First-principles data

## MgTaPd₆ (#123), indium-on-magnesium substitution, 1 out of 4
HSE06 results
density of electronic states g(E) within roughly 0.4 eV on either side of the Fermi level: 0.188 states/eV per atom

## HfTi₅C₂N₄ (#25), manganese-on-titanium substitution (site 5 of 5), 1 out of 20
r2SCAN results
remark: doubtful
density of electronic states g(E) within roughly 0.4 eV on either side of the Fermi level: 0.325 states/eV per atom
total spin moment per cell: 4.354 μ_B
largest single-site spin moment (m_max): 4.003 μ_B

## Ta₃MoZn₈ (#156), gallium-on-zinc substitution (site 1 of 4), 1 out of 24
PBEsol results
density of electronic states g(E) within roughly 0.4 eV on either side of the Fermi level: 0.372 states/eV per atom

## Sr₄Ca₄Mg₃Ag (#1)
vdW-DF-cx results
density of electronic states g(E) within roughly 0.4 eV on either side of the Fermi level: 1.000 states/eV per atom

## WPt6Cu5 (Cmmm)
PBEsol results
density of electronic states g(E) within roughly 0.4 eV on either side of the Fermi level: 0.511 states/eV per atom

## CaYAuGe (#216), gallium-on-germanium substitution, 1 out of 8
AM05 results
density of electronic states g(E) within roughly 0.4 eV on either side of the Fermi level: 0.339 states/eV per atom

## LaCo (#194)
HISS results
density of electronic states g(E) within roughly 0.4 eV on either side of the Fermi level: 0.470 states/eV per atom
spin polarisation in the vicinity of the Fermi level: 6.67 %
largest single-site spin moment (m_max): 1.599 μ_B

## Cs₂Mo₃As₃ (#187), lead-on-arsenic substitution (site 2 of 2), 1 out of 12
vdW-DF results
density of electronic states g(E) within roughly 0.4 eV on either side of the Fermi level: 0.551 states/eV per atom

## Ti4GeSi (P4/mcc)
WC results
density of electronic states g(E) within roughly 0.4 eV on either side of the Fermi level: 0.688 states/eV per atom

## Cs₂AgPbCl₆ (#139)
BEEF-vdW results
density of electronic states g(E) within roughly 0.4 eV on either side of the Fermi level: 0.163 states/eV per atom

## In₃Te₄ (#166), iodine-on-tellurium substitution (3-fold site), 1 out of 16
r2SCAN+rVV10 results
density of electronic states g(E) within roughly 0.4 eV on either side of the Fermi level: 0.230 states/eV per atom

## Zr4NbZn3 (P4/mmm), V substituting for Nb, 1 in 4
PBEsol results
density of electronic states g(E) within roughly 0.4 eV on either side of the Fermi level: 0.856 states/eV per atom
spin polarisation in the vicinity of the Fermi level: -3.07 %
total spin moment per cell: 0.898 μ_B
largest single-site spin moment (m_max): 1.152 μ_B